When Al<sub>3</sub>W (space group I4/mmm) is calculated with r²SCAN, the density of states within about 0.2 eV of the Fermi level is 0.596 states/eV per atom and the mean Fermi velocity is 4.340 10⁵ m/s.
When SnCdSTe (space group P4/mmm) (constrained to the PbSnSTe lattice) is calculated with r²SCAN, the density of states within about 0.2 eV of the Fermi level is 0.174 states/eV per atom and the mean Fermi velocity is 7.022 10⁵ m/s.
We ran revTPSS on WZrK<sub>2</sub>O<sub>6</sub> (space group P4/mmm) (external pressure of 12 GPa) and found that its density of states within about 0.2 eV of the Fermi level is 0.102 states/eV per atom.
We ran PBE on Sn<sub>2</sub>Au<sub>2</sub>NiIn (space group Immm) and found that its density of states within about 0.2 eV of the Fermi level is 0.484 states/eV per atom.
We ran PBE on ordered Ta<sub>0.5</sub>Nb<sub>0.5</sub>C (space group P-6m2) and found that its density of states within about 0.2 eV of the Fermi level is 0.446 states/eV per atom and its mean Fermi velocity is 5.983 10⁵ m/s.
We ran PBEsol on Pt<sub>7</sub>Li (space group Fm-3m) (uniaxial strain ∥ [110]: +1.6%) and found that its density of states within about 0.2 eV of the Fermi level is 1.132 states/eV per atom.
When hcp Nb (space group P6<sub>3</sub>/mmc) is calculated with optB88-vdW, the density of states within about 0.2 eV of the Fermi level is 1.443 states/eV per atom, the mean Fermi velocity is 4.524 10⁵ m/s and the energy relative to the bcc structure is 291.7 meV/atom.
When HfSnP2Br2 (space group Pm) is calculated with r2SCAN+rVV10, the density of states within about 0.2 eV of the Fermi level is 0.263 states/eV per atom.
When LaFe3Sn2 (space group P6/mmm) is calculated with WC, the density of states within about 0.2 eV of the Fermi level is 0.894 states/eV per atom, the spin polarisation near the Fermi level is -19.17 % and the largest spin moment on one atom is 2.291 μB.
When TiWAl2 (space group I4/mmm) is calculated with PBE, the density of states within about 0.2 eV of the Fermi level is 0.545 states/eV per atom, the mean Fermi velocity is 4.292 10⁵ m/s, the Drude plasma energy (mean over directions) is 4.547 eV, the Drude plasma energy (in the basal plane) is 3.903 eV, the Drude plasma energy (along c) is 5.617 eV and the resistivity times mean free path, ρλ (mean over directions) is 12.48 10⁻¹⁶ Ω m².
When LiC6 (space group P6/mmm) (+3% biaxial strain in the (0001) plane) is calculated with WC, the density of states within about 0.2 eV of the Fermi level is 0.169 states/eV per atom, the energy relative to the unstrained cell is 47.97 meV/atom and the mean in-plane stress, positive in tension is 27.40 GPa.
We ran LDA on ScSb2S4I (space group P4/mmm) and found that its density of states within about 0.2 eV of the Fermi level is 0.237 states/eV per atom.